Computed values

amorphous-phase InGaZnO₄, H atom (neighbours Ga at 1.63 Å (which has 3 O), Zn at 1.85 Å (3 O); nearest O at 2.71 and 2.78 Å) at an O vacancy holding one H (charge +1; as H on metal; the missing O was bonded to 2 Ga and 1 Zn; nearest metals Ga at 1.8 Å, Zn at 2.0 Å, Ga at 2.8 Å, Zn at 3.2 Å and In at 3.3 Å) / HSE06 on r2SCAN geometries (remark: such values missed their lab check, which had only other elements; a learned potential made the glass) / NQCC C_Q for ²H: 0.071 MHz / quadrupole asymmetry parameter η: 0.22
Mo(C₆H₆)₂(g) + 12 HCOOH(g) → Mo(s) + 24 CO(g) + 18 H₂(g) / RPBE//rev-vdW-DF2 (remark: this method missed its lab check, putting depositions too far uphill) / reaction energy (electronic): 23.76 eV / reaction free energy at 200 °C with each gas at 1 bar: -0.51 eV / reaction free energy at 300 °C with each gas at 1 bar: -4.58 eV / reaction free energy at 400 °C with each gas at 1 bar: -8.67 eV
diamond cubic Si [Fd-3m], interstitial Zn, charge 0, atom: Si with 4 Si at 2.36 to 2.41 Å and 1 Zn at 2.46 Å, 2.5 Å from the defect / r2SCAN ΔSCF (remark: such values missed their lab check; one k-point can split like atoms by about 0.3 eV; the frozen core may make Si's shifts 10 to 20% too large) / Si 2p XPS chemical shift relative to the defect-free host: 0.25 eV / Si 2p initial-state CLS vs. defect-free bulk: 0.35 eV / final-state relaxation contribution to the Si 2p BE shift from the perfect-lattice value: -0.10 eV
clean (0001) surface of ruthenium, band of the O-C stretch of CH3 bonded to O (mixed with the skeletal bend at Ru bonded to O and 9 Ru; one mode per cell) at the reacting site before the step OMe* + H* → MeOH (earlier: MeOH dissociates at a bond to H), 1.0 nm² cell / r2SCAN+rVV10 / average length of the bonds undergoing the stretching vibration: 1.430 Å / interatomic force constant along the bond axis, from the Cartesian Hessian: 17.3 eV/Å² / participation of the named motion in the band: 65 %
(101)-oriented α-cristobalite SiO₂ with a single-silanol surface concentration of 4.9 × 10¹⁴ cm⁻², surface Si atom (bonded to 3 O, and to Si of the adsorbate; 1.7 Å below the adsorbate-free surface's top heavy atom) beside reacted SiH2 (turned into H3OSi (with OH from the slab, on Si)), coverage 0.61 per nm² / r2SCAN ΔSCF on r2SCAN+rVV10 geometries (remark: its lab check passed, but had no case like this; other products may be lower) / binding energy Eb of the silicon 2p3/2 level with respect to the vacuum level of the surface without adsorbates (calibrated to one measured line): 107.79 eV / binding energy offset of the silicon 2p3/2 photoemission peak from the substrate's own peak: -0.86 eV / initial-state term of ΔEB(Si 2p3/2) relative to the substrate line: -0.44 eV / final-state contribution to the Si 2p3/2 core-level shift relative to the substrate peak: -0.42 eV
bare monoclinic HfO2(-111), C atom (bonded to 3 H and Ga; C-Ga 1.96 Å) of intact adsorbed GaMe3, coverage 0.76 per nm² / PBEsol ΔSCF on r2SCAN+rVV10 geometries (remark: not checked against measurements) / ΔBE(C 1s) vs. C bonded to 3 H and Ga in GaMe3(g): -1.22 eV
the aqueous equilibrium [Hf(OH)2(H2O)6]²⁺ ⇌ [Hf(OH)3(H2O)4]⁺ + H2O + H⁺ / r2SCAN-D4/SMD//B3LYP-D4 with 12 explicit outer waters (remark: the same calculation in ωB97M-V/SMD missed its lab check; the method's mean absolute error on like measurements is 2.6 log units) / pKa (25 °C): 0.4
rutile titania, chromium interstitial, with the pure elements as reservoirs / rev-vdW-DF2 with HSE06 band edges (remark: a lower state may be missing; not checked against measurements) / energy of defect formation with the Fermi level at the gap centre: -2.79 eV / favored charge state for the Fermi level at the gap center: 3 e
amorphous Si₃₆N₂₂C₂₈H₅₄ (SiCN:H, [H] = 39 at.%), one NH3 molecule, at one cell's bottleneck, centred 1.88 Å from the nearest atom of the undisturbed glass, closest contact H to H 1.65 Å / rev-vdW-DF2 on r2SCAN+rVV10 geometries (remark: not checked against measurements; the glass is a bond-switching model; a lower path may be missing) / activation energy of permeability (peak of the lowest-barrier path across the glass, gas-phase reference): 0.25 eV / diffusion barrier (highest point on the lowest-barrier path through the glass, relative to the lowest-energy site): 1.28 eV